Computed values

Calculations on the reaction SiC4H10* + SiC4H9* + H* → Si2C4H11* + C4H9* at a full inhibitor layer of butylsilane (bound by SiH3(nBu) → SiC4H10* + H2; 6.3 per nm²) on bare Ru(0001) slab (in-plane cell area 1.57 nm²) with transition-state theory on r2SCAN+rVV10 (remark: this method missed its lab check on layers' densities and losses; with estimated vibrations) yield a forward activation energy from the Arrhenius equation at 250 °C of 2.52 eV, a log10(A/s⁻¹) for the forward reaction at 250 °C of 13.4, a log10[k₊ (s⁻¹)] for the forward reaction at 250 °C of -10.9 and a log10(forward TOF / s⁻¹) at 250 °C, without the back reaction of -10.9.
With transition-state theory on ωB97M-V//r2SCAN+rVV10, we obtain for the reaction C4H10O3P* + H* → BuPO3H2 at a full inhibitor layer of butylphosphonic acid (bound by BuPO3H2 + OH* → PC4H10O3* + H2O; 1.4 per nm²) on amorphous WO3 with 4.1 × 10¹⁴ OH/cm² (model of W native oxide) (in-plane cell area 1.46 nm²) (remark: r2SCAN+rVV10 missed its lab check on layers' densities and losses; one patch of a glass that a learned potential made; the reference surface relaxed to a lower form) a forward activation energy from the Arrhenius equation at 250 °C of 0.14 eV, a log10[k₊ (s⁻¹)] for the forward reaction at 250 °C of 11.6, a log kb (base 10, backward reaction, s⁻¹) at 250 °C of 12.9, a −kB d ln k_des/d(1/T) of the gaseous product at 250 °C of 2.44 eV and a 250 °C desorption rate constant of the gaseous product, as log10(k/s⁻¹) of -2.4.
Calculations on the reaction C7H18NO3Si* + H* → C7H19NO3Si at a full inhibitor layer of (3-aminopropyl)triethoxysilane (bound by APTES + H* → SiC7H18NO2* + C2H6O; 0.9 per nm²) on amorphous Al2O3 surface with an OH density of 7.2 nm⁻² (in-plane cell area 1.11 nm²) with transition-state theory on r2SCAN+rVV10 (remark: this method missed its lab check on layers' densities and losses; one patch of a glass that a learned potential made; the slab has a lower form) yield a forward activation energy from the Arrhenius equation at 250 °C of 0.71 eV, a log10(A/s⁻¹) for the forward reaction at 250 °C of 13.1, a log10[k₊ (s⁻¹)] for the forward reaction at 250 °C of 6.2, a log kb (base 10, backward reaction, s⁻¹) at 250 °C of 11.5, a −kB d ln k_des/d(1/T) of the gaseous product at 250 °C of 1.88 eV and a log10 of the attempt frequency for desorption of the volatile product in s⁻¹ at 250 °C of 19.7.
With transition-state theory on r2SCAN+rVV10, we obtain for the reaction C6H6N* + H* → aniline at a full inhibitor layer of aniline (bound by aniline + NH2* → C6H6N* + NH3; 3.8 per nm²) on aminated m-HfO2(001) with 3.8 bridging NH2/nm² and 3.8 bridging OH/nm² (in-plane cell area 1.06 nm²) (remark: this method missed its lab check on layers' densities and losses; the slab has a lower form) a forward activation energy from the Arrhenius equation at 250 °C of 0.76 eV, a log10(A/s⁻¹) for the forward reaction at 250 °C of 13.4, a log10[k₊ (s⁻¹)] for the forward reaction at 250 °C of 6.1, a log kb (base 10, backward reaction, s⁻¹) at 250 °C of 6.3, a −kB d ln k_des/d(1/T) of the gaseous product at 250 °C of 1.59 eV and a log10 of the attempt frequency for desorption of the volatile product in s⁻¹ at 250 °C of 18.0.
With transition-state theory on rev-vdW-DF2//r2SCAN+rVV10, we obtain for the reaction C6H6N* + H* → aniline at a full inhibitor layer of aniline (bound by aniline + OH* → C6H6N* + H2O; 4.9 per nm²) on ZnO(0001) (wurtzite, hydroxylated, bridging OH 5.6/nm²) (in-plane cell area 1.44 nm²) (remark: r2SCAN+rVV10 missed its lab check on layers' densities and losses; the initial surface has a lower form; the polar slab has an unscreened field) a forward activation energy from the Arrhenius equation at 250 °C of 1.54 eV and a log10[k₊ (s⁻¹)] for the forward reaction at 250 °C of -1.9.
Calculations on the reaction C5H14NSi* → CH3* + C4H11NSi* at a full inhibitor layer of (dimethylamino)trimethylsilane (bound by SiMe3(NMe2) → SiC5H14N* + ½ H2; 2.0 per nm²) on bare Co(0001) (1.47 nm² cell) with transition-state theory on r2SCAN+rVV10 (remark: this method missed its lab check on layers' densities and losses; with estimated vibrations) yield a forward activation energy from the Arrhenius equation at 250 °C of 1.00 eV, a log10(A/s⁻¹) for the forward reaction at 250 °C of 12.5, a log10[k₊ (s⁻¹)] for the forward reaction at 250 °C of 2.9 and a log10(forward TOF / s⁻¹) at 250 °C, without the back reaction of 2.9.
Calculations on the reaction C4H11Si* → C4H9* + H2Si* at a full inhibitor layer of butylsilane (bound by SiH3(nBu) → SiC4H11* + ½ H2; 4.7 per nm²) on bare W(110) slab (in-plane cell area 1.48 nm²) with transition-state theory on r2SCAN+rVV10 (remark: this method missed its lab check on layers' densities and losses; a higher saddle may lie on the way; with estimated vibrations) yield a forward activation energy from the Arrhenius equation at 250 °C of 2.16 eV, a log10(A/s⁻¹) for the forward reaction at 250 °C of 13.4, a log10[k₊ (s⁻¹)] for the forward reaction at 250 °C of -7.4 and a log10(forward TOF / s⁻¹) at 250 °C, without the back reaction of -7.4.
Calculations on the reaction C5H14NSi* → CH2* + C4H12NSi* at a full inhibitor layer of (dimethylamino)trimethylsilane (bound by SiMe3(NMe2) → SiC5H14N* + ½ H2; 2.0 per nm²) on bare Cu(100) (1.01 nm² cell) with transition-state theory on r2SCAN+rVV10 (remark: this method missed its lab check on layers' densities and losses; an unconfirmed saddle; with estimated vibrations) yield a forward activation energy from the Arrhenius equation at 250 °C of 1.02 eV, a log10(A/s⁻¹) for the forward reaction at 250 °C of 13.5, a log10[k₊ (s⁻¹)] for the forward reaction at 250 °C of 3.7 and a log10(forward TOF / s⁻¹) at 250 °C, without the back reaction of 3.7.
With transition-state theory on r2SCAN+rVV10, we obtain for the reaction C4H9S* → C4H9* + S* at a full inhibitor layer of butanethiol (bound by BuSH → C4H9S* + H*; 4.4 per nm²) on NiSi(010) without adsorbates, in the Pnma convention that takes b as the shortest axis (in-plane cell area 1.13 nm²) (remark: this method missed its lab check on layers' densities and losses; a lower path may exist; the slab has a lower form; with estimated vibrations) a forward activation energy from the Arrhenius equation at 250 °C of 0.48 eV, a log10(A/s⁻¹) for the forward reaction at 250 °C of 13.5, a log10[k₊ (s⁻¹)] for the forward reaction at 250 °C of 8.9 and a log10(forward TOF / s⁻¹) at 250 °C, without the back reaction of 8.9.
Calculations on the reaction C3H9OSi* + H* → C3H10OSi at a full inhibitor layer of (dimethylamino)trimethylsilane (bound by SiMe3(NMe2) + H* → SiC3H9* + C2H7N; 2.5 per nm²) on disordered RuO2 layer on Ru(0001), with 3.8 OH per nm² (a model of ruthenium's native oxide) (1.57 nm² cell) with transition-state theory on rev-vdW-DF2//r2SCAN+rVV10 (remark: r2SCAN+rVV10 missed its lab check on layers' densities and losses; its electronic state is in doubt; one patch of a glass that a learned potential made) yield a forward activation energy from the Arrhenius equation at 250 °C of 0.48 eV, a log10[k₊ (s⁻¹)] for the forward reaction at 250 °C of 8.7, a log kb (base 10, backward reaction, s⁻¹) at 250 °C of 10.2, a −kB d ln k_des/d(1/T) of the gaseous product at 250 °C of 1.28 eV and a 250 °C desorption rate constant of the gaseous product, as log10(k/s⁻¹) of 6.4.
With transition-state theory on optB88-vdW//r2SCAN+rVV10, we obtain for the reaction C4H12NSi* → CH3* + C3H9NSi* at a full inhibitor layer of (dimethylamino)trimethylsilane (bound by SiMe3(NMe2) → SiC4H12N* + CH3*; 1.1 per nm²) on W-terminated WC(0001), bare (in-plane cell area 0.88 nm²) (remark: r2SCAN+rVV10 missed its lab check on layers' densities and losses; with estimated vibrations) a forward activation energy from the Arrhenius equation at 250 °C of 0.86 eV, a log10[k₊ (s⁻¹)] for the forward reaction at 250 °C of 4.8 and a log10(forward TOF / s⁻¹) at 250 °C, without the back reaction of 4.8.